Calculated properties

Within transition-state theory on RPBE//r2SCAN+rVV10, the reaction H* + H* → H2(g) (recombinative desorption) with one atom from each of two neighbouring top atoms that aren't dimerised (SiH-H and SiH-H) on H-covered Si(001)-2×1, strained by −1.5% in its plane (2.29 nm² cell) (remark: r2SCAN+rVV10 missed its lab check on barriers; a lower path may exist) is found to have a base-10 logarithm of the barrier-crossing rate constant in s⁻¹ at 400 °C of -5.0, a base-10 logarithm of the barrier-crossing rate constant in s⁻¹ at 600 °C of -0.7, a base-10 logarithm of the barrier-crossing rate constant in s⁻¹ at 800 °C of 2.0 and a base-10 logarithm of the barrier-crossing rate constant in s⁻¹ at 1000 °C of 3.8.
The etch step (*O)3Si(OH) + H2O(g) + H2O(g) → (*O)2Si(OH)2 + *OH + H2O(g) (H2O breaking the Si-O back bond, with a second H2O as the proton's relay) on amorphous SiO2 with a surface OH density of 4.1 nm⁻² (Si center with Si-O distances of 1.60, 1.63, 1.64 and 1.64 Å before reaction, 1.64 Å bond cleaved, 1.45 nm² simulation cell) was studied in transition-state theory on HSE06-D3(BJ)//r2SCAN+rVV10 with a CCSD(T) cluster correction (remark: r2SCAN+rVV10 missed its lab check on barriers; a higher saddle may lie on the way; one patch of a glass that a learned potential made; one site of one small amorphous model; the surface is metastable, as it has a lower form), where its log10(k/s⁻¹) for barrier crossing from the adsorbed state at 25 °C equals -16.0, its log10(k/s⁻¹) for barrier crossing from the adsorbed state at 250 °C equals -4.4 and its log10(k/s⁻¹) for barrier crossing from the adsorbed state at 600 °C equals 1.7.
The reaction SiH4(g) → SiH3* + H* (dissociative adsorption) at the two atoms of one dimer (bare Ge and bare Ge) on clean germanium-terminated silicon (001) surface, 2×1 (surface supercell of 2.36 nm²) was studied in transition-state theory on HSE06-D3(BJ)//r2SCAN+rVV10 (remark: r2SCAN+rVV10 missed its lab check on barriers), where its log10(k/s⁻¹) from the adsorbed state at 800 °C equals 9.2 and its log10(k/s⁻¹) from the adsorbed state at 1000 °C equals 9.6.